Simulation summary

optB88-vdW predicts that HfSnSe2Te2 in P3m1 (remark: without LO-TO splitting) has a maximum zone-center phonon frequency (no LO-TO splitting) of 206 1/cm.
GGA-PBEsol gives tetragonal Ag1 Cr2 O8 Sc1 in I-4m2 (at 7.5 GPa) an average volume per atom of 11 A^3/atom.